DFT results

* In2Sb2Te5Se, sheet: r²SCAN (remark: doubtful: it includes the strain energy of another functional's geometry) mixing energy relative to isostructural InSbTe3 and InSbSe3 sheets 20.24 meV atom⁻¹
* In2Sb2TeSe5, sheet: MACE-MPA-0 (machine-learned potential) mixing energy relative to isostructural InSbTe3 and InSbSe3 sheets 22.65 meV atom⁻¹
* In2Sb2Te3Se3, sheet: LAK (remark: doubtful: it includes the strain energy of another functional's geometry) mixing energy relative to isostructural InSbTe3 and InSbSe3 sheets 20.98 meV atom⁻¹